First-principles data

Formula & Case & Method & Remark & Out-of-plane electric field in the film (negative if it opposes the polarization) [MV/cm] \\
\hline
(001)-oriented polar orthorhombic Hf0.5Zr0.5O2 (space group Pca2_1) between short-circuited nitrogen-terminated TiN(111) electrodes & 8 cation planes thick, ordered alloy, rock-salt TiN strained to fit the film, abrupt single-domain model, polarization counted from cubic fluorite, with 1 O added for each outermost cation at its top interface, polarized toward the top interface & PBEsol on r2SCAN+rVV10 geometries & not checked against measurements; an electrode reconstructed & 0.9 \\
a shorted capacitor of polar (Pca21) Hf0.5Zr0.5O2 (001) between Mo(110) electrodes & 8 cation planes thick, ordered alloy, bcc Mo strained to fit the film, abrupt single-domain model, polarization counted from cubic fluorite, with 1/2 O added for each outermost cation at its top interface, polarized away from the top interface & PBEsol on r2SCAN+rVV10 geometries & not checked against measurements & 0.7 \\